DFT results

CoSb2Te5 (space group #12); r2SCAN+rVV10; magnetic moment per atom 0.00 μB/atom
Li6Ta4Mn5H30 (space group #82); r2SCAN meta-GGA; magnetic moment per atom 0.00 μB/atom
SrNb2O4 (space group P21/c); r2SCAN meta-GGA; magnetic moment per atom 0.00 μB/atom
AlPO4 (space group Fd-3m); r2SCAN meta-GGA; magnetic moment per atom 0.00 μB/atom
BaV3NS4 (space group #8); r2SCAN meta-GGA; magnetic moment per atom 0.11 μB/atom
ZrTiMn4 (space group #186); r2SCAN meta-GGA; magnetic moment per atom 0.00 μB/atom
PbIrO4 (space group #1); r2SCAN meta-GGA (remark: the magnetic order is undecided); magnetic moment per atom 0.24 μB/atom
CuCoO(AsO4) (space group #2); r2SCAN+U+rVV10; magnetic moment per atom 0.00 μB/atom
Hf2Ni3Si4 (space group #64); r2SCAN meta-GGA; magnetic moment per atom 0.00 μB/atom
V3BO (space group Cmcm); r2SCAN meta-GGA; magnetic moment per atom 0.00 μB/atom
Nb5Ru4B (space group #63); r2SCAN meta-GGA; magnetic moment per atom 0.00 μB/atom
Cr4Co4Ga3 (space group #139); r2SCAN meta-GGA; magnetic moment per atom 0.00 μB/atom
Al2GeO5 (space group #63); HSE06 hybrid DFT; magnetic moment per atom 0.00 μB/atom
LaYIrO5 (space group P21); r2SCAN meta-GGA (remark: the magnetic order is undecided); magnetic moment per atom 0.12 μB/atom
In2MoO5 (space group #9); r2SCAN meta-GGA; magnetic moment per atom 0.00 μB/atom
PtSiO4 (space group #147); r2SCAN meta-GGA; magnetic moment per atom 0.00 μB/atom